First-principles data

OFR2 gives CuGePSe (R3m) a density of electronic states g(E) within roughly 0.2 eV on either side of the Fermi level of 0.160 states/eV per atom and a mean Fermi velocity ⟨v_F⟩ of 3.934 10⁵ m/s.